3C-SiC in F-43m, interstitial As; r2SCAN with HSE06 band edges (remark: a lower state may be missing; the guest may have taken a host atom's site; such peaks were too low in GaN); PL peak position for radiative hole capture by the +1 charge state: 0.86 eV
2H-tungsten diselenide in No. 194, Pd at the W position; r2SCAN+rVV10 with HSE06 band edges (remark: such peaks were too low in GaN); PL peak position for radiative hole capture by the -1 charge state: 0.71 eV